First-principles data

At the LDA level, MgSc₃In₂ (space group P3̄m1, no. 164) shows a DOS within ~0.4 eV of EF of 0.765 states/eV per atom.

At the HSE06 level, Pd₄Ag₅(001) surface (space group I4/mmm, no. 139) (7.9 Å film) (remark: doubtful: it includes the strain energy of another functional's geometry) shows a surface formation energy of 1.15 J m⁻².

At the PBEsol level, ordered W₀.₆₂₅Mo₀.₃₇₅ (space group R32, no. 155) shows a DOS within ~0.4 eV of EF of 0.523 states/eV per atom.

At the PBEsol level, a magnesium atom occupying a germanium lattice site in tetragonal GeO₂ (1 in 8) (remark: doubtful) shows a ΔE_sub of 1.83 eV.

At the r2SCAN+D3(BJ) level, a bromine atom occupying a selenium lattice site (3-fold site) in Sb₆Se₄Te₅ (space group C2/m, no. 12) (1 in 12) shows a computed energy gap between occupied and unoccupied states of 0.000 eV.

At the WC level, a neutral selenium-on-gold antisite in LiLa₂AuO₂Se₂ (space group P4̄m2, no. 115) (32-atom cell) shows a net μ_spin per cell of 1 Bohr magnetons and a highest spin moment of any atom of 0.319 Bohr magnetons.

According to r²SCAN, Al substituting for Zn (4-fold site) in Zn3Ga2Si3N8 (space group Cmm2) (1 in 6) (remark: doubtful) has a net μ_spin per cell of 0.408 Bohr magnetons and a highest spin moment of any atom of 0.020 Bohr magnetons.

According to PBEsol, the (11-20) surface of MgHfAs2 (space group R3m) (5.7 Å film) has a work function Φ of 4.55 eV.

At the r2SCAN+rVV10 level, CaRhIrSn₂(100) surface (space group P4/nmm, no. 129) (8.8 Å film) shows a DOS within ~0.2 eV of EF of 0.474 states/eV per atom.

According to PBEsol, Zn₃SSe₂(010) surface (space group Cc, no. 9) (5.9 Å film) has a conduction band minimum below the vacuum level of 3.73 eV.

At the rVV10 level, Y₂NiSi₂ (space group C2/m, no. 12) shows a DOS within ~0.4 eV of EF of 0.661 states/eV per atom.

At the sX-LDA level, ordered Mg₀.₅Hg₀.₅I(112̄0) surface (space group R3̄m, no. 166) (6.1 Å film) shows a conduction band minimum below the vacuum level of 3.10 eV.

At the EV93 level, MnPt₄Ni₅(101) surface (space group P4/m, no. 83) (9.2 Å film) shows a DOS within ~0.2 eV of EF of 1.206 states/eV per atom, a spin polarisation near the Fermi level of -57.12 % and a highest spin moment of any atom of 3.737 Bohr magnetons.

According to PBEsol, a neutral tungsten-on-vanadium antisite (site 2 of 6) in ordered V₇W₀.₅Mo₀.₅ (space group Cmmm, no. 65) (32-atom cell, from the pure elements) has a formation energy of -0.09 eV.

According to TM, Y₂In₄O₉ (space group Cm, no. 8) (remark: doubtful: it includes the strain energy of another functional's geometry) has a heat of formation of -2.35 eV atom⁻¹.

At the r²SCAN level, Ba₂LaZrO₆ (space group C2/m, no. 12) shows a unit-cell parameter a of 10.67 Å, a b-axis lattice constant of 6.164 Å and a cell parameter along the c axis of 6.240 Å.